polar orthorhombic (Pca21) ZrO2 with Ca on 3.12% of the cation sites and compensating vacancies on 1.56% of the O sites, (001) film at +1% biaxial strain, one quasi-random Zr31CaO63 cell
functional: r2SCAN+rVV10
ECN(Ca): 6.0
average bond length of Ca: 2.312 Å
ECN(Zr): 6.6
average bond length of Zr: 2.149 Å
ECN(O): 3.4
average bond length of O: 2.151 Å